DFT results

At the MACE-MPA-0 (machine-learned potential) level, PbSbO2I in P21/m shows a Voigt–Reuss–Hill shear modulus of 15.95 GPa, a Young's modulus E in the Hill approximation of 40.57 GPa, a Poisson's ratio (Voigt–Reuss–Hill average) of 0.271, a longitudinal sound speed in the polycrystalline material of 2.795 km/s, a polycrystalline transverse sound velocity of 1.566 km/s and a θ_D^el of 177.7 K.
According to HISS+SOC, the (010) surface of Na₂HOBr in P2₁/m (7.4 Å thin film) has a calculated energy gap of 5.71 eV.
At the RS-DDH level, YScCu2O2Te2 in P4mm shows a calculated energy gap of 1.09 eV.
According to r²SCAN, a neutral zinc vacancy defect in IrZnGa in P-62m (27 atoms/cell) has an electronic density of states near the Fermi level (within about 0.4 eV) of 0.358 states/eV per atom.
At the r²SCAN level, substitutional aluminum on the tin site (site 1 of 2) in Sn₂Ge₉Si in P3m1 (1/8 substitution) (remark: doubtful) shows an energy of substitution of -0.29 eV.
According to r²SCAN+SOC, substitutional manganese on the rhenium site in KReBr₆ in R-3 (1/4 substitution) (remark: doubtful: the average over energy may be far from the value at the Fermi level itself, and can even change the other way) has an electronic density of states near the Fermi level (within about 0.4 eV) of 0.546 states/eV per atom.
According to TM, Cu₄Ge₂Se₅S in P1 (remark: doubtful: it includes the strain energy of another functional's geometry) has a formation energy from the elements of -0.17 eV per atom.
At the PET-MAD-S 1.6 (machine-learned potential) level, Pd₆AuIn₅ in Immm shows a lowest q = 0 optical phonon frequency ν_opt (minus sign if imaginary) of 34.68 cm^-1.
At the PBEsol level, the (001) surface of Ti6C2N in P42/mnm (9.2 Å film) shows a specific surface energy of 3.25 J/m^2.
According to r²SCAN, substitutional oxygen on the nitrogen site (4-fold site) in beta-sodium azide (1/39 substitution) (remark: doubtful: the run may have ended in a false, metastable or unconverged electronic or spin state) has a calculated energy gap between occupied and unoccupied states of 0.000 eV.
At the AM05 level, Sc substituting for Ti in Ti4As3 in I-43d (1 in 16) shows an electronic density of states near the Fermi level (within about 0.4 eV) of 0.782 states/eV per atom.
At the HSE06 level, the (110) surface of SrRh₂SiGe in P4/nmm (8.5 Å thin film) shows a calculated energy gap of 0.00 eV.